At the r2SCAN level, the (112̄) facet of barium aluminum rhodium fluoride (Ba₈AlRh₇F₄₀) [P1̄] (remark: may be polar) shows a surface energy of 0.7 J/m².
At the r2SCAN+rVV10 level, the (010) facet of barium zinc oxide (Ba₂ZnO₃) [C2/c] shows a surface energy of 0.8 J/m².
At the r2SCAN level, the (001) facet of magnesium silicide (Mg₂Si) [Pnma] shows a surface energy of 0.8 J/m².
At the r2SCAN level, the (100) surface of Rb2HgF4 [I4/mmm] shows a surface energy of 0.2 J/m².